DFT results

Fe7Ga (I4/mmm, no. 139) | DFT-r2SCAN | N(E) within ~0.4 eV of EF 0.558 states/eV per atom | DOS spin polarization near EF -41.50 % | largest atomic spin magnetic moment 2.707 μ_B
RuAl6 (Cmcm, no. 63), cobalt on the ruthenium site (CoRu), 1 in every 4 substituted | HISS+SOC | N(E) within ~0.4 eV of EF 0.222 states/eV per atom
Sc2FeAu (P4/mmm, no. 123) | rev-vdW-DF2 | N(E) within ~0.4 eV of EF 0.625 states/eV per atom
La4RuZn2 (C2/m, no. 12) | DFT-r2SCAN | N(E) within ~0.4 eV of EF 0.839 states/eV per atom